* trilithium arsenide (space group Fm-3m): GGA-PBEsol hole effective mass (harmonic mean over directions) 0.341 m₀, Hill-averaged shear modulus GH 34.55 GPa, aggregate Young's modulus Y (VRH) 80.70 GPa, C11 60.50 GPa, C12 30.49 GPa
* TiNiGe (space group F-43m), at the lattice parameters of TiPtGe: LDA hole effective mass (harmonic mean over directions) 0.876 m₀, largest atomic spin magnetic moment 0.000 μ_B